Calculated properties

r2SCAN meta-GGA run on orthorhombic Li-La compound Li3La [Cmcm] finished: mass per unit volume = 2.61 g/cm³, cohesive energy E_c = 2.05 eV/atom
r2SCAN meta-GGA run on tetragonal sodium holmium titanium oxide NaHoTiO4 [P-421m] finished: mass per unit volume = 5.75 g/cm³, energy relative to competing phases = 13 meV per atom
r²SCAN+rVV10 run on tetragonal sodium magnesium tin telluride Na2MgSnTe4 [I-42m] finished: mass per unit volume = 3.90 g/cm³, energy relative to competing phases = 74 meV per atom, cohesive energy E_c = 2.90 eV/atom
r2SCAN meta-GGA run on marcasite-type osmium diphosphide [Pnnm] finished: mass per unit volume = 9.44 g/cm³, energy relative to competing phases = -129 meV per atom, cohesive energy E_c = 5.57 eV/atom [observed: density 9.531 g/cm³ (loellingite, 298 K)]
r²SCAN+rVV10 run on CsLuZnTe3 [Cmcm] finished: mass per unit volume = 6.03 g/cm³, energy relative to competing phases = -25 meV per atom, cohesive energy E_c = 3.68 eV/atom
r2SCAN meta-GGA run on ZrZnGa [Cmmm] finished: mass per unit volume = 7.22 g/cm³, energy relative to competing phases = 74 meV per atom, cohesive energy E_c = 3.82 eV/atom, DOS(E_F) = 0.36 per eV per atom
r2SCAN meta-GGA run on NbFe2B4 [Immm] finished: mass per unit volume = 6.77 g/cm³, energy relative to competing phases = 25 meV per atom, cohesive energy E_c = 6.24 eV/atom, DOS(E_F) = 0.32 per eV per atom
r²SCAN+rVV10 run on triclinic lithium tin chloride Li3Sn2Cl7 [P1] finished: mass per unit volume = 3.25 g/cm³, energy relative to competing phases = 18 meV per atom, cohesive energy E_c = 3.40 eV/atom
r2SCAN meta-GGA run on monoclinic Ti2YO5F [P21/m] finished: mass per unit volume = 4.21 g/cm³, energy relative to competing phases = 7 meV per atom, cohesive energy E_c = 6.80 eV/atom
r2SCAN meta-GGA run on SrSnSe2 [R-3m] finished: mass per unit volume = 5.12 g/cm³, energy relative to competing phases = 74 meV per atom, cohesive energy E_c = 3.87 eV/atom
r2SCAN meta-GGA run on tetragonal Sr-Ni-Sn compound SrNiSn3 [I4mm] finished: mass per unit volume = 6.80 g/cm³, energy relative to competing phases = 0 meV per atom, cohesive energy E_c = 3.69 eV/atom, DOS(E_F) = 0.34 per eV per atom
r²SCAN+rVV10 run on monoclinic MgCaAs2O7 [C2] finished: mass per unit volume = 3.89 g/cm³, energy relative to competing phases = 11 meV per atom, cohesive energy E_c = 4.95 eV/atom
r2SCAN meta-GGA run on tetragonal nickel beryllium phosphide Ni2BeP2 [P-4m2] finished: mass per unit volume = 5.21 g/cm³, energy relative to competing phases = 255 meV per atom, cohesive energy E_c = 4.19 eV/atom, DOS(E_F) = 0.47 per eV per atom
r2SCAN meta-GGA run on cubic Rh-Be compound RhBe3 [Pm-3n] finished: mass per unit volume = 5.55 g/cm³, DOS(E_F) = 0.359 per eV per atom
r2SCAN meta-GGA run on monoclinic strontium gallium antimonide Sr3GaSb3 [C2/m] finished: mass per unit volume = 4.83 g/cm³, energy relative to competing phases = 38 meV per atom, cohesive energy E_c = 3.30 eV/atom [observed: Sr3GaSb3 (monoclinic, P21/c): density 4.92 g/cm³ (from X-ray cell)]
r²SCAN+rVV10 run on cotunnite-type calcium dihydride finished: mass per unit volume = 2.00 g/cm³, energy relative to competing phases = -365 meV per atom, cohesive energy E_c = 2.99 eV/atom [observed: density 1.9 g/cm³ (distorted PbCl2 type), cohesive energy 2.75 eV per atom]